Calculated properties

Formula & Symmetry & System & Method & Remark & Surface energy [J/m2] \\
\hline
tetragonal CaMg$_{2}$Cu$_{4}$ intermetallic & I4/mcm & (100)-oriented surface, 7.7 Å film & LDA & doubtful: it includes the strain energy of another functional's geometry & 1.35 \\
tetragonal Mg$_{5}$Zn intermetallic & P4/mmm & (110)-oriented surface, 11.2 Å film & LDA & doubtful: it includes the strain energy of another functional's geometry & 0.84 \\
M-NbGdO$_{4}$ (010) & - & 5.5 Å film & PBEsol+SOC & - & 1.21 \\
hexagonal scandium rhodium aluminum silicide (Sc$_{3}$RhAl$_{3}$Si$_{2}$) & P-62m & (10-10)-oriented surface, 5.7 Å film & SevenNet-l3i5 (machine-learned potential) & - & 1.45 \\